PBEsol on HSE06 geometries run on 4H-SiC in P63mc, Mg on Si's site, 4H polytype, charge +1, spin 3/2, on the quasi-cubic site of Si, about C3v symmetry (remark: such values missed their lab check; not corrected for spin contamination; values under 150 MHz may be the supercell's) finished: electron spin dipole-dipole part of the fine-structure parameter D = 141 MHz, absolute value of the rhombic ZFS parameter E (spin-spin part) = 0.00 MHz
PBEsol on HSE06 geometries run on wurtzite AlN in P63mc, Si on N's site, charge +1, spin 1, about Cs symmetry (remark: such values missed their lab check; not corrected for spin contamination; values under 150 MHz may be the supercell's) finished: electron spin dipole-dipole part of the fine-structure parameter D = 3910 MHz, absolute value of the rhombic ZFS parameter E (spin-spin part) = 120 MHz
HSE run on α-quartz SiO2 in P3221, C on O's site, charge 0, spin 1, about C1 symmetry (remark: such values missed their lab check; not corrected for spin contamination) finished: electron spin dipole-dipole part of the fine-structure parameter D = 23475 MHz, absolute value of the rhombic ZFS parameter E (spin-spin part) = 212 MHz